Simulation summary

Cu migration by the vacancy mechanism in Nb2N (P-31m) (on Nb's site, paired with a vacancy of Nb) was studied in RPBE on r2SCAN geometries (remark: the same calculation in r2SCAN missed its lab check), where its diffusion activation energy at constant vacancy concentration equals 2.54 eV.

Within r2SCAN meta-GGA, vacancy-mediated migration of Pd in tetragonal Al3Ti (I4/mmm) (substitutional on the Al site, paired with V_Al) (remark: this method missed its lab check) is found to have a diffusion activation energy at constant vacancy concentration of 1.07 eV.

Vacancy-mediated migration of Ru in cubic AlNi (Pm-3m) (substitutional on the Ni site, paired with V_Ni) was studied in PBEsol on r2SCAN geometries (remark: the same calculation in r2SCAN missed its lab check), where its diffusion activation energy at constant vacancy concentration equals 3.39 eV.

Within PBEsol on r2SCAN geometries, vacancy-mediated migration of Ag in tetragonal Al2Cu (I4/mcm) (substitutional on the Al site, paired with V_Al) (remark: the same calculation in r2SCAN missed its lab check) is found to have a diffusion activation energy at constant vacancy concentration of 0.49 eV.

Vacancy-mediated migration of Cu in orthorhombic MoN (Pnma) (on the Mo site, paired with a V_Mo, axes b < c < a) was studied in RPBE on r2SCAN geometries (remark: the same calculation in r2SCAN missed its lab check; the perfect host can distort, which makes this less sure; a structure wasn't relaxed in its final electronic state), where its diffusion activation energy at constant vacancy concentration equals 2.26 eV.

Within r2SCAN meta-GGA, vacancy-mediated migration of Zn in cubic CTi (Fm-3m) (substitutional on the C site, paired with V_C) (remark: this method missed its lab check) is found to have a diffusion activation energy at constant vacancy concentration of 2.76 eV.

Al migration by the vacancy mechanism in VN (P-6m2) (on V's site, paired with a vacancy of V) was studied in PBEsol on r2SCAN geometries (remark: the same calculation in r2SCAN missed its lab check; a structure wasn't relaxed in its final electronic state), where its diffusion activation energy at constant vacancy concentration equals 2.22 eV.

Within RPBE on r2SCAN geometries, Ag migration by the vacancy mechanism in HfN (Fm-3m) (on Hf's site, paired with a vacancy of Hf) (remark: the same calculation in r2SCAN missed its lab check) is found to have a diffusion activation energy at constant vacancy concentration of 3.35 eV.

Within optB86b-vdW on r2SCAN geometries, vacancy-mediated migration of Co in cubic NZr (Fm-3m) (substitutional on the Zr site, paired with V_Zr) (remark: the same calculation in r2SCAN missed its lab check) is found to have a diffusion activation energy at constant vacancy concentration of 2.58 eV.

Vacancy-mediated migration of Si in cubic Al3Sc (Pm-3m) (substitutional on the Al site, paired with V_Al) was studied in PBEsol on r2SCAN geometries (remark: the same calculation in r2SCAN missed its lab check), where its diffusion activation energy at constant vacancy concentration equals 0.90 eV.

Within RPBE on r2SCAN geometries, vacancy-mediated migration of Cu in trigonal CTa2 (P-3m1) (substitutional on the Ta site, paired with V_Ta) (remark: the same calculation in r2SCAN missed its lab check) is found to have a diffusion activation energy at constant vacancy concentration of 2.21 eV.

Vacancy-mediated migration of Ta in tetragonal NTi2 (P42/mnm) (substitutional on the Ti site, paired with V_Ti) was studied in PBEsol on r2SCAN geometries (remark: the same calculation in r2SCAN missed its lab check), where its diffusion activation energy at constant vacancy concentration equals 2.90 eV.

Within optB86b-vdW on r2SCAN geometries, Ti migration by the vacancy mechanism in TaN (P-6m2) (on Ta's site, paired with a vacancy of Ta) (remark: the same calculation in r2SCAN missed its lab check; a lower path may be missing) is found to have a diffusion activation energy at constant vacancy concentration of 3.51 eV.

Within PBEsol on r2SCAN geometries, Zn migration by the vacancy mechanism in RuAl (Pm-3m) (on Al's site, paired with a vacancy of Al) (remark: the same calculation in r2SCAN missed its lab check; a structure wasn't relaxed in its final electronic state; an upper bound; the vacancy wasn't relaxed in its final electronic state) is found to have a diffusion activation energy at constant vacancy concentration of 3.11 eV.

Vacancy-mediated migration of Ti in tetragonal NW2 (I41/amd) (substitutional on the W site, paired with V_W) was studied in optB86b-vdW on r2SCAN geometries (remark: the same calculation in r2SCAN missed its lab check; may be off by 1 eV or more, as the host rearranges round the W vacancy; the host's order may not be its lowest), where its diffusion activation energy at constant vacancy concentration equals 5.08 eV.

Within PBEsol on r2SCAN geometries, Cu migration by the vacancy mechanism in CoSi2 (Fm-3m) (on Si's site, paired with a vacancy of Si) (remark: the same calculation in r2SCAN missed its lab check; a structure wasn't relaxed in its final electronic state) is found to have a diffusion activation energy at constant vacancy concentration of 1.29 eV.